DFT results

At the DFT-PBE level, GaInO3 (space group R-3) (remark: doubtful: it includes the strain energy of another functional's geometry) shows a formation energy from the elements of -1.60 eV atom⁻¹.
At the optB88-vdW level, ZrMo3Te8 (space group Pm) (remark: doubtful: it includes the strain energy of another functional's geometry) shows a formation energy from the elements of -0.29 eV atom⁻¹.
According to MACE-MPA-0 (machine-learned potential), ZrCuInBi (space group P4/nmm) has a formation energy from the elements of -0.10 eV atom⁻¹.
At the PET-MAD-S 1.6 (machine-learned potential) level, LaPd2Si2 (space group I4/mmm) shows a formation energy from the elements of -0.98 eV atom⁻¹.